barium squarate (I4/mcm) by r²SCAN shifted to the HSE06 gap -> refractive index at long wavelengths 1.84, electronic permittivity 3.37, refractive index at 589 nm 1.89, birefringence at long wavelengths 0.218, birefringence at 589 nm 0.246, Abbe number 20
Cu3P4S3I3 (Pnma) by r²SCAN+rVV10 -> mean Bader basin volume (Cu) 15.9 Å³, mean Bader basin volume (P) 19.2 Å³, mean Bader basin volume (S) 28.6 Å³, mean Bader basin volume (I) 40.5 Å³
NbO6ScTa (P4_2nm) by r²SCAN shifted to the HSE06 gap -> refractive index at long wavelengths 2.30, electronic permittivity 5.30, refractive index at 589 nm 2.57, birefringence at long wavelengths 0.176, birefringence at 589 nm 0.364, onset of direct absorption at 1 per μm 1.70 eV
Sc3Mg3Ag2 (Pmmm) by r²SCAN -> formation energy -0.12 eV/atom